Formula, System, Functional, Remark, Result
"free-standing Hf0.5Zr0.5O2 slab (parent phase: monoclinic P21/c, orientation: (111), cation layers: 3)", "Hf and Zr in alternate planes, with 4 H2O taken up on each face per 49 Å² cell", r2SCAN+rVV10, this method missed its lab check, "surface energy (mean of both faces, relative to the crystal and free H2O at 0 K) -0.17 J/m²; energy change from the bare film (per H2O taken up, negative if favorable) -1.367 eV"
"free-standing ZrO2 slab (parent phase: monoclinic P21/c, orientation: (110), cation layers: 8)", with 1 × (O added as a peroxide) on each face per 39 Å² cell, r2SCAN on r2SCAN+rVV10 geometries, not checked against measurements, "surface energy (mean of both faces, relative to the crystal and free O2 at 0 K) 1.58 J/m²; energy relative to the bulk monoclinic (P21/c) phase and free O2 at 0 K 474.2 meV per cation; energy change from the bare film (per O added as a peroxide, taking up O2, negative if favorable) 0.205 eV; magnitude of the difference between its faces' vacuum levels 0.00 eV"
antipolar Pbca HfO2 (010) slab in vacuum (4 cation layers), "indexed on a 10.0 × 5.2 × 5.0 Å cell, bare", one-shot HSE06 on r2SCAN+rVV10 orbitals and geometries, not checked against measurements; it may have no barrier to the lower form; only metastable, surface energy (mean of both faces) 1.72 J/m²; energy relative to the bulk monoclinic (P21/c) phase 732.9 meV per cation